Computed values

When Pt3Cu5 [Cmmm, orthorhombic] is calculated with r²SCAN, the σ_abs/V for a small spherical nanoparticle in water at λ = 400–700 nm is 17 μm²/μm³ and the σ_abs/V for a small spherical nanoparticle in water at λ = 700–1350 nm is 4.4 μm²/μm³.
When La4SnTe2S [Imma, orthorhombic] is calculated with r2SCAN+rVV10, the σ_abs/V for a small spherical nanoparticle in water at λ = 400–700 nm is 18 μm²/μm³ and the σ_abs/V for a small spherical nanoparticle in water at λ = 700–1350 nm is 12 μm²/μm³.
We ran r²SCAN on Y2Ag3SnSe6 [C2/m] and found that its σ_abs/V for a small spherical nanoparticle in water at λ = 400–700 nm is 5.8 μm²/μm³ and its σ_abs/V for a small spherical nanoparticle in water at λ = 700–1350 nm is 4.5 μm²/μm³.
When YAgGe [P-62m] is calculated with r²SCAN, the σ_abs/V for a small spherical nanoparticle in water at λ = 400–700 nm is 11 μm²/μm³ and the σ_abs/V for a small spherical nanoparticle in water at λ = 700–1350 nm is 3.7 μm²/μm³.
When Mg8IrAg2 [Immm, orthorhombic] is calculated with r²SCAN, the σ_abs/V for a small spherical nanoparticle in water at λ = 400–700 nm is 17 μm²/μm³ and the σ_abs/V for a small spherical nanoparticle in water at λ = 700–1350 nm is 4.1 μm²/μm³.
We ran r²SCAN on Ag2Au3 [P4/m, tetragonal] and found that its σ_abs/V for a small spherical nanoparticle in water at λ = 400–700 nm is 35 μm²/μm³ and its σ_abs/V for a small spherical nanoparticle in water at λ = 700–1350 nm is 0.83 μm²/μm³.
We ran r²SCAN on Mg2Zr2Rh3 [R-3m] and found that its σ_abs/V for a small spherical nanoparticle in water at λ = 400–700 nm is 17 μm²/μm³ and its σ_abs/V for a small spherical nanoparticle in water at λ = 700–1350 nm is 6.7 μm²/μm³.
When VFeZn2 [I4/mmm, tetragonal] is calculated with r²SCAN, the σ_abs/V for a small spherical nanoparticle in water at λ = 400–700 nm is 14 μm²/μm³ and the σ_abs/V for a small spherical nanoparticle in water at λ = 700–1350 nm is 5.2 μm²/μm³.
When Fe6Ga2C [P4/mmm] is calculated with r²SCAN, the σ_abs/V for a small spherical nanoparticle in water at λ = 400–700 nm is 14 μm²/μm³ and the σ_abs/V for a small spherical nanoparticle in water at λ = 700–1350 nm is 4.8 μm²/μm³.
We ran r²SCAN on PtAu2Zn7 [P3m1, trigonal] and found that its σ_abs/V for a small spherical nanoparticle in water at λ = 400–700 nm is 22 μm²/μm³ and its σ_abs/V for a small spherical nanoparticle in water at λ = 700–1350 nm is 1.5 μm²/μm³.
When LaPd3B [P4mm, tetragonal] is calculated with r²SCAN, the σ_abs/V for a small spherical nanoparticle in water at λ = 400–700 nm is 16 μm²/μm³ and the σ_abs/V for a small spherical nanoparticle in water at λ = 700–1350 nm is 4.5 μm²/μm³.
We ran r²SCAN on LaAgAl4 [C2/m, monoclinic] and found that its σ_abs/V for a small spherical nanoparticle in water at λ = 400–700 nm is 12 μm²/μm³ and its σ_abs/V for a small spherical nanoparticle in water at λ = 700–1350 nm is 3.4 μm²/μm³.